First-principles data

Task: estimate the HSE06 result for an O vacancy holding one H in amorphous Al-Sn-Zn oxide (Al:Sn:Zn = 1:2:4) (mean over sites) (remark: a learned potential made the glass; not checked against measurements).
Answer: energy change per H on filling the vacancy from H<sub>2</sub> gas (negative if energy is released), charge state 0 when empty and +1 when filled, E<sub>F</sub> = E<sub>C</sub> -0.24 eV and energy change per H on filling the vacancy from H<sub>2</sub> gas (negative if energy is released), charge state +2 when empty and +1 when filled, E<sub>F</sub> = E<sub>C</sub> -0.62 eV

Task: estimate the DD-PBE0 result for an O vacancy holding one H in amorphous In-Sn-Zn oxide (In:Sn:Zn = 4:1:1) (mean over sites) (remark: a learned potential made the glass; not checked against measurements).
Answer: energy change per H on filling the vacancy from H<sub>2</sub> gas (negative if energy is released), charge state 0 when empty and +1 when filled, E<sub>F</sub> = E<sub>C</sub> -0.29 eV and energy change per H on filling the vacancy from H<sub>2</sub> gas (negative if energy is released), charge state +2 when empty and +1 when filled, E<sub>F</sub> = E<sub>C</sub> -0.14 eV